DFT results

compound, system, theory, remark, harmonic vibrational frequency [1/cm]
low-cristobalite SiO2(101) (single-silanol coverage: 4.9 nm⁻²), "band of the O-H stretch of OH bonded to La and Si (one mode per cell) at the reacting site after the step La-O-H* + HfCl4 → La-O-HfCl3* + HCl (earlier: LaCp3 binds at O-H and loses Cp as CpH, then H2O replaces the grafted group's Cp with OH, releasing CpH (twice)), 1.6 nm² supercell", rev-vdW-DF2, such values missed their lab check in r2SCAN+rVV10; the product may have lower forms, 3644